Computed values

MACE-MPA-0 (machine-learned potential) run on C1 Cr1 Mo1 N1 (112̄0) (space group P3m1), 5.6 Å film finished: surface energy σ = 2.20 J m⁻²
DFT (r2SCAN) run on cobalt pyrovanadate (Co₂V₂O₇) (space group C2/m), (010) face, 8.5 Å film (remark: doubtful: the cell isn't fully relaxed) finished: surface energy σ = 0.64 J m⁻²
DFT (PBEsol) run on Al2 Cu1 Sc3 (101) (space group P4/mmm), 6.1 Å film finished: surface energy σ = 1.58 J m⁻²
r2SCAN+rVV10 run on Ag1 Cl3 Sn1 (101̄0) (space group R3̄), 4.1 Å film (remark: doubtful: it includes the strain energy of another functional's geometry) finished: surface energy σ = 0.15 J m⁻²
hybrid DFT (HSE06) run on ilmenite-type ZnSnO3 (space group R-3), (11-20) surface, 8.0 Å film finished: surface energy σ = 1.19 J m⁻²
PET-OMAD-S (machine-learned potential) run on Al1 Ta1 Ti1 W1 (110) (space group P4mm), 4.6 Å film finished: surface energy σ = 2.32 J m⁻²
MACE-MPA-0 (machine-learned potential) run on Pd3 V2 (001) (space group Cmcm), 4.3 Å film finished: surface energy σ = 1.59 J m⁻²
PET-OMat-S (machine-learned potential) run on Ba2Sr6Ca (space group C2/m), (001) surface, 11.9 Å film finished: surface energy σ = 0.34 J m⁻²